Calculated properties

HfTiFe3Ga (R3m)
functional: r2SCAN meta-GGA
incompressibility: 142 GPa